DFT results

Br₂GeI₄In₂Pb (Cm)
functional: DFT (PBEsol)
volume: 36.8 Å³/atom

Br₅H₂In (P1)
functional: r²SCAN+D4
volume: 29.1 Å³/atom